## corundum (Al<sub>2</sub>O<sub>3</sub>), defect pair of calcium incorporated on the aluminum sublattice and carbon incorporated on the aluminum sublattice, charge -1, spin 1/2, about C1 symmetry, nucleus: Ca with 6 O at 2.06 to 2.37 Å, part of the defect, 3.18 Å from the atom with the most spin
PBEsol on HSE06 geometries results
quadrupole coupling constant e²qQ/h of ⁴³Ca: -4.23 MHz
Voronoi spin population of the atom: 0.004 electrons